{"formula": "amorphous InGaZnO4 of low density (4.75 g/cm³)", "case": "In atom (bonded to 4 O and 1 H; to 5 O without the defect; 1.81 Å from the defect) at interstitial H (charge -1; as H on metal; nearest metals Zn at 1.7 Å, In at 1.8 Å, Zn at 2.9 Å, In at 3.2 Å and Ga at 3.3 Å)", "xc": "r²SCAN", "remark": "not checked against measurements; a learned potential made the glass; usually not the lowest form at this charge; without the cell's charged background, about 0.2 eV higher per unit of positive charge; with the core hole its sign may differ", "In 1s binding energy shift in the initial-state approximation, relative to the In mean in the pristine film [eV]": 0.27, "initial-state In 1s core-level binding energy shift relative to the same atom in the defect-free structure [eV]": 0.01}
{"formula": "non-crystalline In–Ga–Zn oxide with [In]:[Ga]:[Zn] = 4:2:3", "case": "In atom (bonded to 5 O; 3.09 Å from the defect) at an O vacancy (charge +2; the missing O was bonded to 2 In and 1 Zn; nearest metals Zn at 2.0 Å, In at 2.4 Å, In at 2.6 Å, In at 3.1 Å and Zn at 3.1 Å)", "xc": "r²SCAN", "remark": "not checked against measurements; a learned potential made the glass; without the cell's charged background, about 0.2 eV higher per unit of positive charge; with the core hole its sign may differ", "In 1s binding energy shift in the initial-state approximation, relative to the In mean in the pristine film [eV]": 0.09, "initial-state In 1s core-level binding energy shift relative to the same atom in the defect-free structure [eV]": 0.12}
{"formula": "non-crystalline In–Ga–Zn oxide with [In]:[Ga]:[Zn] = 2:1:1", "case": "In atom (bonded to 6 O; to 5 O without the defect; 3.69 Å from the defect) at interstitial H (charge +1; as a hydroxyl; nearest metals Zn at 2.4 Å, In at 2.6 Å, Zn at 2.6 Å, Ga at 2.7 Å and In at 2.8 Å)", "xc": "r²SCAN", "remark": "not checked against measurements; a learned potential made the glass; includes a lasting rearrangement of the glass; without the cell's charged background, about 0.2 eV higher per unit of positive charge; with the core hole its sign may differ", "In 1s binding energy shift in the initial-state approximation, relative to the In mean in the pristine film [eV]": -0.11, "initial-state In 1s core-level binding energy shift relative to the same atom in the defect-free structure [eV]": -0.16}
{"formula": "In-Zn-O in the amorphous phase (In:Zn at. ratio 1:1)", "case": "In atom (bonded to 5 O; to 6 O without the defect; 2.34 Å from the defect) at an O vacancy (charge 0; the missing O was bonded to 2 In and 2 Zn; nearest metals Zn at 1.6 Å, In at 2.0 Å, Zn at 2.1 Å, In at 2.3 Å and Zn at 3.4 Å)", "xc": "r²SCAN", "remark": "not checked against measurements; a learned potential made the glass; it may ionize in a larger cell; with the core hole its sign may differ", "In 1s binding energy shift in the initial-state approximation, relative to the In mean in the pristine film [eV]": 0.41, "initial-state In 1s core-level binding energy shift relative to the same atom in the defect-free structure [eV]": 0.28}
{"formula": "non-crystalline In–Ga–Zn oxide with [In]:[Ga]:[Zn] = 3:1:2", "case": "In atom (bonded to 5 O; 2.89 Å from the defect) at interstitial H (charge -1; as a hydroxyl; nearest metals Ga at 2.4 Å, In at 2.6 Å, Zn at 2.7 Å, In at 2.7 Å and In at 2.9 Å)", "xc": "r²SCAN", "remark": "not checked against measurements; a learned potential made the glass; metals trap two of the electrons, and in HSE06 such forms are almost never as stable as charge +1; includes a lasting rearrangement of the glass; without the cell's charged background, about 0.2 eV higher per unit of positive charge; with the core hole its sign may differ", "In 1s binding energy shift in the initial-state approximation, relative to the In mean in the pristine film [eV]": -0.33, "initial-state In 1s core-level binding energy shift relative to the same atom in the defect-free structure [eV]": 0.06}
{"formula": "non-crystalline In–Ga–Zn oxide with [In]:[Ga]:[Zn] = 1:1:2", "case": "In atom (bonded to 6 O; 3.52 Å from the defect) at an O vacancy holding one H (charge +1; as H on metal; the missing O was bonded to 2 In and 2 Zn; nearest metals In at 1.9 Å, Zn at 2.5 Å, In at 2.6 Å, Zn at 3.0 Å and Zn at 3.4 Å)", "xc": "r²SCAN", "remark": "not checked against measurements; a learned potential made the glass; without the cell's charged background, about 0.2 eV higher per unit of positive charge; with the core hole its sign may differ", "In 1s binding energy shift in the initial-state approximation, relative to the In mean in the pristine film [eV]": 0.11, "initial-state In 1s core-level binding energy shift relative to the same atom in the defect-free structure [eV]": 0.12}
{"formula": "non-crystalline In–Ga–Zn oxide with [In]:[Ga]:[Zn] = 3:1:1", "case": "In atom (bonded to 5 O; to 6 O without the defect; 2.47 Å from the defect) at an O vacancy holding one H (charge +1; as H on metal; the missing O was bonded to 2 In, 1 Ga and 1 Zn; nearest metals Ga at 1.9 Å, In at 2.4 Å, In at 2.5 Å, Zn at 2.6 Å and In at 3.4 Å)", "xc": "r²SCAN", "remark": "not checked against measurements; a learned potential made the glass; without the cell's charged background, about 0.2 eV higher per unit of positive charge; with the core hole its sign may differ", "In 1s binding energy shift in the initial-state approximation, relative to the In mean in the pristine film [eV]": -0.28, "initial-state In 1s core-level binding energy shift relative to the same atom in the defect-free structure [eV]": 0.04}
{"formula": "non-crystalline In–Ga–Zn oxide with [In]:[Ga]:[Zn] = 3:2:1", "case": "In atom (with a share of the trapped electrons; neighbours O at 2.13, 2.20, 2.22, 2.28 and 2.59 Å; nearest metal In at 2.87 Å; 2.07 Å from the defect) at an O vacancy (charge 0; the missing O was bonded to 2 In and 2 Ga; nearest metals In at 2.1 Å, In at 2.1 Å, Ga at 2.1 Å, Ga at 2.4 Å and In at 3.5 Å)", "xc": "r²SCAN", "remark": "not checked against measurements; a learned potential made the glass; with the core hole its sign may differ", "In 1s binding energy shift in the initial-state approximation, relative to the In mean in the pristine film [eV]": 0.14, "initial-state In 1s core-level binding energy shift relative to the same atom in the defect-free structure [eV]": 0.17}
{"formula": "amorphous In₂O₃", "case": "In atom (bonded to 6 O; 2.78 Å from the defect) at interstitial H (charge +1; as a hydroxyl; nearest metals In at 2.6 Å, In at 2.8 Å, In at 2.9 Å, In at 3.2 Å and In at 3.3 Å)", "xc": "r²SCAN", "remark": "not checked against measurements; a learned potential made the glass; without the cell's charged background, about 0.2 eV higher per unit of positive charge; with the core hole its sign may differ", "In 1s binding energy shift in the initial-state approximation, relative to the In mean in the pristine film [eV]": 0.10, "initial-state In 1s core-level binding energy shift relative to the same atom in the defect-free structure [eV]": 0.27}
{"formula": "non-crystalline In–Ga–Zn oxide with [In]:[Ga]:[Zn] = 4:1:1", "case": "In atom (bonded to 5 O; 3.20 Å from the defect) at interstitial H (charge +1; as a hydroxyl; nearest metals In at 2.6 Å, In at 2.6 Å, In at 2.7 Å, In at 3.2 Å and In at 3.5 Å)", "xc": "r²SCAN", "remark": "not checked against measurements; a learned potential made the glass; the structure isn't a minimum in HSE06; without the cell's charged background, about 0.2 eV higher per unit of positive charge; with the core hole its sign may differ", "In 1s binding energy shift in the initial-state approximation, relative to the In mean in the pristine film [eV]": 0.22, "initial-state In 1s core-level binding energy shift relative to the same atom in the defect-free structure [eV]": -0.08}
{"formula": "In-Zn-O in the amorphous phase (In:Zn at. ratio 1:3)", "case": "In atom (bonded to 6 O; 3.59 Å from the defect) at an O vacancy holding two H (charge +2; as one H on metal and a hydroxyl; the missing O was bonded to 1 In and 3 Zn; nearest metals Zn at 2.0 Å, Zn at 2.3 Å, Zn at 2.4 Å, In at 2.4 Å and Zn at 3.2 Å)", "xc": "r²SCAN", "remark": "not checked against measurements; a learned potential made the glass; without the cell's charged background, about 0.2 eV higher per unit of positive charge; with the core hole its sign may differ", "In 1s binding energy shift in the initial-state approximation, relative to the In mean in the pristine film [eV]": -0.13, "initial-state In 1s core-level binding energy shift relative to the same atom in the defect-free structure [eV]": 0.05}
{"formula": "In-Ga-O in the amorphous phase (In:Ga at. ratio 2:1)", "case": "In atom (bonded to 5 O; to 6 O without the defect; 2.69 Å from the defect) at an O vacancy (charge +2; the missing O was bonded to 2 In and 2 Ga; nearest metals Ga at 2.2 Å, In at 2.6 Å, In at 2.7 Å, Ga at 2.7 Å and Ga at 3.4 Å)", "xc": "r²SCAN", "remark": "not checked against measurements; a learned potential made the glass; without the cell's charged background, about 0.2 eV higher per unit of positive charge; with the core hole its sign may differ", "In 1s binding energy shift in the initial-state approximation, relative to the In mean in the pristine film [eV]": -0.04, "initial-state In 1s core-level binding energy shift relative to the same atom in the defect-free structure [eV]": 0.25}
{"formula": "non-crystalline In–Ga–Zn oxide with [In]:[Ga]:[Zn] = 1:1:4", "case": "In atom (with a share of the trapped electrons; neighbours O at 2.07, 2.15 and 2.42 Å; nearest metal Zn at 2.80 Å; 2.72 Å from the defect) at interstitial H (charge -1; as a hydroxyl; nearest metals Zn at 2.5 Å, Zn at 2.6 Å, In at 2.7 Å, In at 2.8 Å and Zn at 2.9 Å)", "xc": "r²SCAN", "remark": "not checked against measurements; a learned potential made the glass; it may ionize in a larger cell; metals trap two of the electrons, and in HSE06 such forms are almost never as stable as charge +1; without the cell's charged background, about 0.2 eV higher per unit of positive charge; with the core hole its sign may differ", "In 1s binding energy shift in the initial-state approximation, relative to the In mean in the pristine film [eV]": 0.08, "initial-state In 1s core-level binding energy shift relative to the same atom in the defect-free structure [eV]": 0.12}
{"formula": "non-crystalline In–Ga–Zn oxide with [In]:[Ga]:[Zn] = 5:1:6", "case": "In atom (bonded to 6 O; to 5 O without the defect; 2.56 Å from the defect) at interstitial H (charge -1; as a hydroxyl; nearest metals Zn at 2.4 Å, Zn at 2.5 Å, In at 2.6 Å, In at 2.6 Å and In at 3.1 Å)", "xc": "r²SCAN", "remark": "not checked against measurements; a learned potential made the glass; it may ionize in a larger cell; metals trap two of the electrons, and in HSE06 such forms are almost never as stable as charge +1; includes a lasting rearrangement of the glass; without the cell's charged background, about 0.2 eV higher per unit of positive charge; with the core hole its sign may differ", "In 1s binding energy shift in the initial-state approximation, relative to the In mean in the pristine film [eV]": 0.29, "initial-state In 1s core-level binding energy shift relative to the same atom in the defect-free structure [eV]": 0.18}
{"formula": "non-crystalline In–Ga–Zn oxide with [In]:[Ga]:[Zn] = 2:1:2", "case": "In atom (bonded to 6 O; 3.47 Å from the defect) at interstitial H (charge -1; as H on metal; nearest metals Zn at 1.7 Å, Zn at 1.7 Å, In at 2.7 Å, In at 3.2 Å and Zn at 3.4 Å)", "xc": "r²SCAN", "remark": "not checked against measurements; a learned potential made the glass; usually not the lowest form at this charge; without the cell's charged background, about 0.2 eV higher per unit of positive charge; with the core hole its sign may differ", "In 1s binding energy shift in the initial-state approximation, relative to the In mean in the pristine film [eV]": 0.01, "initial-state In 1s core-level binding energy shift relative to the same atom in the defect-free structure [eV]": -0.04}
{"formula": "In-Zn-O in the amorphous phase (In:Zn at. ratio 1:2)", "case": "In atom (bonded to 6 O; 3.65 Å from the defect) at interstitial H (charge -1; as H on metal; nearest metals In at 1.9 Å, In at 1.9 Å, In at 3.1 Å, Zn at 3.1 Å and Zn at 3.2 Å)", "xc": "r²SCAN", "remark": "not checked against measurements; a learned potential made the glass; usually not the lowest form at this charge; without the cell's charged background, about 0.2 eV higher per unit of positive charge; with the core hole its sign may differ", "In 1s binding energy shift in the initial-state approximation, relative to the In mean in the pristine film [eV]": -0.22, "initial-state In 1s core-level binding energy shift relative to the same atom in the defect-free structure [eV]": -0.38}
{"formula": "In-Ga-O in the amorphous phase (In:Ga at. ratio 3:1)", "case": "In atom (bonded to 5 O; 2.29 Å from the defect) at an O vacancy (charge +2; the missing O was bonded to 1 In and 2 Ga; nearest metals Ga at 2.1 Å, In at 2.3 Å, Ga at 2.8 Å, In at 3.4 Å and Ga at 3.4 Å)", "xc": "r²SCAN", "remark": "not checked against measurements; a learned potential made the glass; includes a lasting rearrangement of the glass; without the cell's charged background, about 0.2 eV higher per unit of positive charge; with the core hole its sign may differ", "In 1s binding energy shift in the initial-state approximation, relative to the In mean in the pristine film [eV]": 0.07, "initial-state In 1s core-level binding energy shift relative to the same atom in the defect-free structure [eV]": 0.33}
{"formula": "non-crystalline In–Ga–Zn oxide with [In]:[Ga]:[Zn] = 1:3:2", "case": "In atom (bonded to 6 O; 2.79 Å from the defect) at interstitial H (charge +1; as a hydroxyl; nearest metals Zn at 2.4 Å, In at 2.5 Å, In at 2.8 Å, Ga at 2.9 Å and Zn at 2.9 Å)", "xc": "r²SCAN", "remark": "not checked against measurements; a learned potential made the glass; without the cell's charged background, about 0.2 eV higher per unit of positive charge; with the core hole its sign may differ", "In 1s binding energy shift in the initial-state approximation, relative to the In mean in the pristine film [eV]": 0.13, "initial-state In 1s core-level binding energy shift relative to the same atom in the defect-free structure [eV]": 0.28}
{"formula": "In-Ga-O in the amorphous phase (In:Ga at. ratio 1:1)", "case": "In atom (bonded to 5 O; to 6 O without the defect; 2.40 Å from the defect) at an O vacancy holding one H (charge +1; as H on metal; the missing O was bonded to 3 In and 1 Ga; nearest metals Ga at 1.8 Å, In at 2.3 Å, In at 2.4 Å, Ga at 3.2 Å and In at 3.3 Å)", "xc": "r²SCAN", "remark": "not checked against measurements; a learned potential made the glass; without the cell's charged background, about 0.2 eV higher per unit of positive charge; with the core hole its sign may differ", "In 1s binding energy shift in the initial-state approximation, relative to the In mean in the pristine film [eV]": 0.57, "initial-state In 1s core-level binding energy shift relative to the same atom in the defect-free structure [eV]": 0.38}
{"formula": "non-crystalline In–Ga–Zn oxide with [In]:[Ga]:[Zn] = 2:2:1", "case": "In atom (bonded to 6 O; to 5 O without the defect; 3.84 Å from the defect) at interstitial H (charge +1; as a hydroxyl; nearest metals Zn at 2.4 Å, Zn at 2.6 Å, In at 2.7 Å, In at 2.7 Å and In at 2.8 Å)", "xc": "r²SCAN", "remark": "not checked against measurements; a learned potential made the glass; without the cell's charged background, about 0.2 eV higher per unit of positive charge; with the core hole its sign may differ", "In 1s binding energy shift in the initial-state approximation, relative to the In mean in the pristine film [eV]": 0.03, "initial-state In 1s core-level binding energy shift relative to the same atom in the defect-free structure [eV]": -0.24}
{"formula": "In-Zn-O in the amorphous phase (In:Zn at. ratio 5:1)", "case": "In atom (with a share of the trapped electrons; neighbours O at 2.16, 2.18, 2.18, 2.27 and 2.30 Å; nearest metal In at 3.08 Å; 2.84 Å from the defect) at interstitial H (charge -1; as a hydroxyl; nearest metals In at 2.7 Å, In at 2.8 Å, In at 2.8 Å, In at 2.8 Å and In at 2.9 Å)", "xc": "r²SCAN", "remark": "not checked against measurements; a learned potential made the glass; metals trap two of the electrons, and in HSE06 such forms are almost never as stable as charge +1; includes a lasting rearrangement of the glass; without the cell's charged background, about 0.2 eV higher per unit of positive charge; with the core hole its sign may differ", "In 1s binding energy shift in the initial-state approximation, relative to the In mean in the pristine film [eV]": 0.44, "initial-state In 1s core-level binding energy shift relative to the same atom in the defect-free structure [eV]": 0.37}
{"formula": "non-crystalline In–Ga–Zn oxide with [In]:[Ga]:[Zn] = 10:1:1", "case": "In atom (bonded to 6 O; 3.73 Å from the defect) at interstitial H (charge +1; as a hydroxyl; nearest metals In at 2.6 Å, In at 2.6 Å, In at 3.0 Å, In at 3.1 Å and In at 3.2 Å)", "xc": "r²SCAN", "remark": "not checked against measurements; a learned potential made the glass; includes a lasting rearrangement of the glass; without the cell's charged background, about 0.2 eV higher per unit of positive charge; with the core hole its sign may differ", "In 1s binding energy shift in the initial-state approximation, relative to the In mean in the pristine film [eV]": -0.16, "initial-state In 1s core-level binding energy shift relative to the same atom in the defect-free structure [eV]": 0.07}
{"formula": "In-Ga-O in the amorphous phase (In:Ga at. ratio 1:2)", "case": "In atom (bonded to 5 O; to 6 O without the defect; 2.44 Å from the defect) at an O vacancy holding one H (charge +1; as H on metal; the missing O was bonded to 2 In and 1 Ga; nearest metals Ga at 1.9 Å, In at 2.2 Å, In at 2.4 Å, Ga at 3.0 Å and Ga at 3.4 Å)", "xc": "r²SCAN", "remark": "not checked against measurements; a learned potential made the glass; without the cell's charged background, about 0.2 eV higher per unit of positive charge; with the core hole its sign may differ", "In 1s binding energy shift in the initial-state approximation, relative to the In mean in the pristine film [eV]": 0.57, "initial-state In 1s core-level binding energy shift relative to the same atom in the defect-free structure [eV]": 0.28}
{"formula": "amorphous In-Ga-Zn oxide (In:Ga:Zn = 1:2:1)", "case": "In atom (bonded to 5 O; to 6 O without the defect; 2.87 Å from the defect) at an O vacancy (charge +2; the missing O was bonded to 1 In, 1 Ga and 1 Zn; nearest metals Zn at 2.1 Å, Ga at 2.7 Å, In at 2.9 Å, Zn at 3.4 Å and Ga at 3.5 Å)", "xc": "r²SCAN", "remark": "not checked against measurements; a learned potential made the glass; includes a lasting rearrangement of the glass; without the cell's charged background, about 0.2 eV higher per unit of positive charge; with the core hole its sign may differ", "In 1s binding energy shift in the initial-state approximation, relative to the In mean in the pristine film [eV]": -0.05, "initial-state In 1s core-level binding energy shift relative to the same atom in the defect-free structure [eV]": 0.01}